At the r2SCAN+rVV10 level, initially bare GaN(10-10), after replacing 2.0 N per nm² by 3 Cl each (0.99 nm² cell) (remark: from a provisional projection) shows a ⟨ICOHP⟩ of Cl–Ga bonds, added Cl bound to 1 Ga of -7.34 eV and a mean Cl-Ga bond order (ICOBI) for added Cl bonded to 1 Ga of 0.93.